{"formula": "rutile titania", "sg": "P42/mnm, No. 136", "case": "Cl interstitial", "xc": "DFT-r2SCAN", "d_min(Cl–O), q = +3 [Å]": 1.56}